{"formula": "rhombohedral Sn2Ge3", "sg": "#166", "case": "+0.8% (0001) biaxial strain", "xc": "GGA-PBE", "cell parameter a [angstrom]": 4.369, "c-axis lattice parameter [angstrom]": 52.91, "crystallographic density Dx [g/cc]": 5.188, "average nearest-neighbor distance ⟨dNN⟩ [angstrom]": 2.609, "shortest Sn nearest-neighbour distance [angstrom]": 2.680, "first-shell Sn bond distance (max.) [angstrom]": 2.882}
{"formula": "SnGe2Si2", "sg": "Cm", "case": "+1.5% biaxial strain in the (001) plane", "xc": "r²SCAN", "cell parameter a [angstrom]": 13.65, "b [angstrom]": 4.125, "c-axis lattice parameter [angstrom]": 9.966, "crystallographic density Dx [g/cc]": 4.380, "average nearest-neighbor distance ⟨dNN⟩ [angstrom]": 2.445, "shortest Ge nearest-neighbour distance [angstrom]": 2.400}
{"formula": "Ge2Au2Te5", "sg": "P-3m1", "xc": "rev-vdW-DF2", "cell parameter a [angstrom]": 4.193, "c-axis lattice parameter [angstrom]": 15.20, "crystallographic density Dx [g/cc]": 8.443, "average nearest-neighbor distance ⟨dNN⟩ [angstrom]": 2.902, "shortest Te nearest-neighbour distance [angstrom]": 2.847, "first-shell Te bond distance (max.) [angstrom]": 3.200}
{"formula": "orthorhombic Ru3MoZr2Si3", "sg": "#38", "case": "+1.5% (001) biaxial strain", "xc": "r²SCAN", "cell parameter a [angstrom]": 3.777, "b [angstrom]": 11.14, "c-axis lattice parameter [angstrom]": 6.611, "crystallographic density Dx [g/cc]": 7.948, "average nearest-neighbor distance ⟨dNN⟩ [angstrom]": 2.532, "shortest Si nearest-neighbour distance [angstrom]": 2.418}
{"formula": "orthorhombic K4Ag2AsBi", "sg": "#38", "case": "+1.5% (001) biaxial strain", "xc": "GGA-PBEsol", "cell parameter a [angstrom]": 6.229, "b [angstrom]": 10.44, "c-axis lattice parameter [angstrom]": 7.994, "crystallographic density Dx [g/cc]": 4.190, "average nearest-neighbor distance ⟨dNN⟩ [angstrom]": 3.030, "shortest Ag nearest-neighbour distance [angstrom]": 2.520}
{"formula": "Sr2HfTiO6", "sg": "Amm2", "case": "+1.5% biaxial strain in the (100) plane", "xc": "GGA-PBE", "cell parameter a [angstrom]": 7.928, "b [angstrom]": 5.863, "c-axis lattice parameter [angstrom]": 5.932, "crystallographic density Dx [g/cc]": 5.994, "average nearest-neighbor distance ⟨dNN⟩ [angstrom]": 2.073, "shortest Sr nearest-neighbour distance [angstrom]": 2.610}
{"formula": "tetragonal MoGeSi", "sg": "#107", "case": "+2.4% (110) biaxial strain", "xc": "GGA-PBEsol", "cell parameter a [angstrom]": 3.271, "c-axis lattice parameter [angstrom]": 8.200, "crystallographic density Dx [g/cc]": 7.446, "average nearest-neighbor distance ⟨dNN⟩ [angstrom]": 2.625, "shortest Si nearest-neighbour distance [angstrom]": 2.609, "first-shell Si bond distance (max.) [angstrom]": 2.825}
{"formula": "orthorhombic Ni3Pd3FeMn", "sg": "#47", "case": "uniaxial strain ε = +1.6% along [010]", "xc": "r²SCAN", "cell parameter a [angstrom]": 3.663, "b [angstrom]": 3.797, "c-axis lattice parameter [angstrom]": 7.451, "crystallographic density Dx [g/cc]": 9.713, "average nearest-neighbor distance ⟨dNN⟩ [angstrom]": 2.553, "shortest Mn nearest-neighbour distance [angstrom]": 2.638}
{"formula": "cubic ScGe2TaO6", "sg": "#225", "case": "pressurized to 3 GPa", "xc": "r²SCAN", "cell parameter a [angstrom]": 7.973, "crystallographic density Dx [g/cc]": 6.123, "average nearest-neighbor distance ⟨dNN⟩ [angstrom]": 2.136, "shortest O nearest-neighbour distance [angstrom]": 1.956, "first-shell O bond distance (max.) [angstrom]": 2.031, "(V − V0)/V0 [%]": -1.631}
{"formula": "Y3Sc2InN6", "sg": "P3m1", "xc": "GGA-PBEsol", "cell parameter a [angstrom]": 3.335, "c-axis lattice parameter [angstrom]": 16.14, "crystallographic density Dx [g/cc]": 5.932, "average nearest-neighbor distance ⟨dNN⟩ [angstrom]": 2.332}
{"formula": "trigonal Sn2SiGe3", "sg": "#156", "case": "+0.75% (0001) biaxial strain", "xc": "r²SCAN", "cell parameter a [angstrom]": 4.217, "c-axis lattice parameter [angstrom]": 20.70, "crystallographic density Dx [g/cc]": 5.036, "average nearest-neighbor distance ⟨dNN⟩ [angstrom]": 2.549, "shortest Sn nearest-neighbour distance [angstrom]": 2.591, "first-shell Sn bond distance (max.) [angstrom]": 2.674}
{"formula": "MoSnS4", "case": "2D form", "xc": "GGA-PBE", "cell parameter a [angstrom]": 3.346, "b [angstrom]": 6.312, "average nearest-neighbor distance ⟨dNN⟩ [angstrom]": 2.459, "thickness between the outermost atoms [angstrom]": 3.139}
{"formula": "trigonal ZnPbSSe", "sg": "#156", "xc": "GGA-PBE", "cell parameter a [angstrom]": 4.132, "c-axis lattice parameter [angstrom]": 23.60, "crystallographic density Dx [g/cc]": 5.476, "average nearest-neighbor distance ⟨dNN⟩ [angstrom]": 2.571, "shortest S nearest-neighbour distance [angstrom]": 2.439, "first-shell S bond distance (max.) [angstrom]": 3.123}
{"formula": "In3GaSe3S", "sg": "P3m1", "case": "at 8 GPa", "xc": "PBE+D3(BJ)", "cell parameter a [angstrom]": 3.743, "c-axis lattice parameter [angstrom]": 15.24, "crystallographic density Dx [g/cc]": 6.136, "average nearest-neighbor distance ⟨dNN⟩ [angstrom]": 2.511, "shortest Se nearest-neighbour distance [angstrom]": 2.441, "first-shell Se bond distance (max.) [angstrom]": 2.578}
{"formula": "orthorhombic NiPtSi2", "sg": "#26", "case": "-0.75% (001) biaxial strain", "xc": "GGA-PBE", "cell parameter a [angstrom]": 3.449, "b [angstrom]": 5.817, "c-axis lattice parameter [angstrom]": 5.443, "crystallographic density Dx [g/cc]": 9.427, "average nearest-neighbor distance ⟨dNN⟩ [angstrom]": 2.330, "shortest Si nearest-neighbour distance [angstrom]": 2.308}
{"formula": "monoclinic Pt3IrSi4", "sg": "#6", "xc": "GGA-PBE", "cell parameter a [angstrom]": 5.541, "b [angstrom]": 3.618, "c-axis lattice parameter [angstrom]": 6.021, "crystallographic density Dx [g/cc]": 12.24, "average nearest-neighbor distance ⟨dNN⟩ [angstrom]": 2.425, "angle β between the conventional lattice vectors a and c [°]": 90.36}